Calculated properties

Crystal, Space group, System, Theory, Result
Ni2InAl, P63/mmc, -, r2SCAN meta-GGA, Re ε_r at 633 nm wavelength 1.9; ε_2 at 633 nm 11
CaO₃Rh, "P6₃22, no. 182", -, HSE06 hybrid DFT, maximum absolute site-projected moment within Rh spheres 0.57 μB; maximum absolute site-projected moment within O spheres 0.11 μB
filled skutterudite Co₄LaSb₁₂, -, -, r2SCAN meta-GGA, electric field gradient asymmetry η at the antimony nucleus 0.55; unsigned quadrupole coupling constant (QCC) of Sb 182 MHz; max. NQR freq. (Sb) 51.9 MHz
AgBiFe₂O₈, "P1, no. 1", -, r²SCAN+U, electron effective mass m* 5.90 m₀
Ti4SiN3, P63/mmc, -, r2SCAN meta-GGA, width of the hyperbolic frequency range 0.00 eV; average imaginary part of the interband relative permittivity (800–2500 nm) 43
Ac₂HgIr, "R3̄m, no. 166", -, r2SCAN meta-GGA, Ac 6d orbital occupancy per atom 2.2; centroid of the occupied Ac 6d PDOS (E_F = 0) -2.29 eV; Ac 5f orbital occupancy per atom 0.4; centroid of the occupied Ac 5f PDOS (E_F = 0) -2.11 eV; Ir 5d orbital occupancy per atom 8.0; centroid of the occupied Ir 5d PDOS (E_F = 0) -2.36 eV
Sc4NiGa, C2/c, -, r2SCAN meta-GGA, saturation magnetisation μ_0M_s 0.18 T; DOS spin polarization at E_F 0.0 %
CrO₈Rb₃V₂, "P3̄m1, no. 164", -, r²SCAN+U shifted to the HSE06 gap, static index of refraction (electronic only) 1.92; high-frequency relative permittivity 3.70; refractive index n (λ = 589 nm) 1.98; Δn (long-wavelength limit) 0.006; Δn(589 nm) 0.015; V-number 24
Ga₂PdPt, "P2₁, no. 4", -, r2SCAN meta-GGA, rigidity modulus 62.3 GPa; Young's modulus (Y) 166 GPa; Poisson coefficient 0.33; density 12.4 g/cm^3; incompressibility K 167 GPa; universal elastic anisotropy (A_U) 0.01
icosahedral boron arsenide (AsB₆), -, -, r²SCAN shifted to the HSE06 gap, lowest photon energy with direct absorption coefficient α_dir ≥ 1 μm⁻¹ 4.36 eV; theoretical absorption threshold measured from the band-gap energy 0.96 eV; lowest photon energy with direct absorption coefficient α_dir ≥ 10 μm⁻¹ 4.82 eV; direct absorption coefficient at 589 nm 0.00 per μm; theoretical maximum power conversion efficiency of a 0.5 μm thick solar cell from direct absorption 0.1 %
ScAgZn, P63/mmc, -, r2SCAN meta-GGA, main component V_zz of the EFG tensor at Sc -0.82 ×10²¹ V/m²; electric field gradient asymmetry η at the scandium nucleus 0.00; unsigned quadrupole coupling constant (QCC) of Sc 4.38 MHz; max. NQR freq. (Sc) 0.938 MHz; main component V_zz of the EFG tensor at Ag 14.5 ×10²¹ V/m²; electric field gradient asymmetry η at the silver nucleus 0.00
Ca₂FeGe₄Ir₃, "P4̄m2, no. 115", -, r2SCAN meta-GGA, Ir–Ge nearest-neighbor distance 2.47 Å; Fe–Ge nearest-neighbor distance 2.49 Å; Ca–Ge nearest-neighbor distance 3.16 Å
AlF₆KTl₂, "Fm3̄m, no. 225", -, r2SCAN meta-GGA, electron effective mass m* 0.52 m₀
GeRu₃Y₂, "R3̄m, no. 166", -, r2SCAN meta-GGA, worst-axis ρ_0λ 14.5 ×10⁻¹⁶ Ω m²; current spin polarization 10 %
Au₅Sb₂Sr, "Immm, no. 71", 121Sb Mössbauer spectrum, r2SCAN meta-GGA, Sb isomer shift δ (vs. InSb) -0.58 mm/s; quadrupole coupling eQV_zz at the Sb site -0.59 mm/s; main component V_zz of the EFG tensor at Sb 1.34 ×10²¹ V/m²; electric field gradient asymmetry η at the antimony nucleus 0.20
Zr4RhZn3, P4/mmm, -, r2SCAN meta-GGA, heat of formation -0.43 eV/atom
Ca₃N₆YZr₂, "C2/m, no. 12", -, r2SCAN meta-GGA, "L* 60; redness (a*) -3; CIE 1976 b* coordinate 9; CIE 1976 a,b chroma 10"
Fe₂KS₃, "Cmcm, no. 63", -, r2SCAN meta-GGA, splitting between the top valence band and the next same-spin band 0.00 eV
AgHfZn₂, "Cmcm, no. 63", -, r2SCAN meta-GGA, N(E_F) with SOC 0.52 per eV per atom
RbUReO6, Imm2, -, HSE06 hybrid DFT, theoretical E_gap 0.81 eV
C₉H₁₁Cl₃N₆Pt, "P2₁/m, no. 11", -, r²SCAN+rVV10, m_e* along b 21 m₀; m_e* at 20° from a 48 m₀
Cl₆GaTlZr, "P3̄1c, no. 163", -, r²SCAN+rVV10 shifted to the HSE06 gap, lowest photon energy with direct absorption coefficient α_dir ≥ 1 μm⁻¹ 3.44 eV; theoretical absorption threshold measured from the band-gap energy 0.07 eV; lowest photon energy with direct absorption coefficient α_dir ≥ 10 μm⁻¹ 3.47 eV; direct absorption coefficient at 589 nm 0.00 per μm; theoretical maximum power conversion efficiency of a 0.5 μm thick solar cell from direct absorption 1.5 %
BiSe₃Si, "R3̄, no. 148", -, GW (G₀W₀@r²SCAN), theoretical E_gap 1.60 eV
AlGaIr₂Mn₂Ti₂, "C222, no. 21", -, r2SCAN meta-GGA, magnitude of the Mn spin magnetic moment with spin-orbit coupling 3.66 μB